optB88-vdW//rev-vdW-DF2 gives silicon-assisted abstraction MoO2Cl2* + Si* → MoO2Cl* + SiCl* on Mo(110) precovered with 10.7 Si per nm² (surface cell area 1.12 nm²) (remark: the same calculation in rev-vdW-DF2 missed its lab check on clean surfaces' barriers; the surface itself rearranges; the clean surface's value is doubtful) a transition-state energy relative to that on the clean surface, both referenced to the gas phase of 2.70 eV.
r2SCAN+rVV10//rev-vdW-DF2 predicts that the reaction CO2* → CO* + O* on Ru(0001) precovered with 9.8 O per nm² (1.02 nm² cell) (remark: the same calculation in rev-vdW-DF2 missed its lab check on clean surfaces' barriers; it binds differently on the clean surface) has a transition-state energy relative to that on the clean surface, both referenced to the gas phase of 0.86 eV.